With r²SCAN, we obtain for monoclinic NiInTaSe3 [P21/m] a (ρλ)_max (worst transport axis) of 684 ×10⁻¹⁶ Ω m².

With r²SCAN, we obtain for orthorhombic CaMgGa [Pmmn] a (ρλ)_max (worst transport axis) of 87.4 ×10⁻¹⁶ Ω m².

With r²SCAN, we obtain for Y3ScZn2 [Pmc21] a (ρλ)_max (worst transport axis) of 102 ×10⁻¹⁶ Ω m².

Calculations on Ti5WZn4 [P4/mmm] with r²SCAN yield a (ρλ)_max (worst transport axis) of 49.1 ×10⁻¹⁶ Ω m².

Calculations on CaPt2Bi2 [P21/m] with r2SCAN+rVV10 yield a (ρλ)_max (worst transport axis) of 46.8 ×10⁻¹⁶ Ω m².

Calculations on tetragonal YSc4In15 [P4/mmm] with r²SCAN yield a (ρλ)_max (worst transport axis) of 12.8 ×10⁻¹⁶ Ω m².

Calculations on orthorhombic Nb2RhIr3 [Cmmm] with r²SCAN yield a (ρλ)_max (worst transport axis) of 23.0 ×10⁻¹⁶ Ω m².

With r²SCAN, we obtain for PdPt4Ag [P4/mmm] a (ρλ)_max (worst transport axis) of 12.9 ×10⁻¹⁶ Ω m² and a current spin polarisation P of 4 %.